Simulation summary

Q: What does LDA give for tetragonal Ti5AlI2 (space group I4/mmm, no. 139) (uniaxial strain ∥ [001]: -1%)?
A: The volume is 20.6 Å³ per atom.

Q: What does PBE give for tetragonal PbSrTi2O6 (space group P4mm, no. 99)?
A: The volume is 12.6 Å³ per atom.

Task: estimate the PET-OMat-S (machine-learned potential) result for tetragonal Co2HfSi2 (space group I4/mmm, no. 139) (-2.4% biaxial strain parallel to (001)).
Answer: volume 13.0 Å³ per atom

Q: What does PBEsol give for WPd2NiSi2 (space group P3m1)?
A: The volume is 13.3 Å³ per atom.

Q: What does r2SCAN give for orthorhombic Zr3MoN4 (space group Cmmm, no. 65) (at 12 GPa)?
A: The volume is 11.1 Å³ per atom.

Task: estimate the PBEsol result for rhombohedral SrAg4PSb (space group R3m, no. 160) (-1% biaxial strain parallel to (0001)).
Answer: volume 20.6 Å³ per atom

Q: What does PBE+D3(BJ) give for NbW2MoSe8 (space group P-6m2)?
A: The volume is 20.1 Å³ per atom.

Q: What does GFN1-xTB (tight binding) give for GeSi7C8 (space group P3m1)?
A: The volume is 11.4 Å³ per atom.